DFT-HSE06 predicts that an O vacancy near the interface of HfO2/SiO2 on Si0.75Ge0.25(001) strained to Si (2.6 Å into the amorphous SiO2 from interface 1, the upper (001) face of Si0.75Ge0.25 against SiO2, total charge 0, reaction: among the atoms of Si-Si + HF, a step that breaks F-H and forms Hf-O, O-Hf, Si-H and Si-F) (remark: one path at one site in one model; not checked against measurements) has an energy of the final state relative to the neutral site alone and HF in the gas of -3.31 eV.